Simulation summary

* wurtzite aluminum nitride in P63mc, N vacancy adjacent to Hf on the Al site (V_{N}–Hf_{Al}), net spin 0 μB at charge +2 and 1 μB at charge +1: DD-r²SCAN (remark: the pair isn't bound at some charges; such values missed their lab check) relaxation energy (charge +2, from the geometry of charge +1) 0.75 eV, Huang Rhys factor (charge +2, from the geometry of charge +1) 15, effective phonon energy (charge +2, along the +2/+1 configuration coordinate) 43 meV, relaxation energy (charge +1, from the geometry of charge +2) 0.77 eV, Huang Rhys factor (charge +1, from the geometry of charge +2) 14, effective phonon energy (charge +1, along the +2/+1 configuration coordinate) 45 meV